Simulation summary

At the Stillinger-Weber (force field) level, Zn4SeTe3 (P-4m2, tetragonal) shows an atomic volume of 27 Å³ per atom.
According to GFN1-xTB (tight binding), GeBi4Te7 (P-3m1) (-1.5% biaxial strain in the (0001) plane) has an atomic volume of 29 Å³ per atom.
At the DFT (r2SCAN) level, Pb5SSe4 (Immm, orthorhombic) shows an atomic volume of 29 Å³ per atom.
According to rSCAN, SnBaCO (P3m1, trigonal) (at 4 GPa) has an atomic volume of 20 Å³ per atom.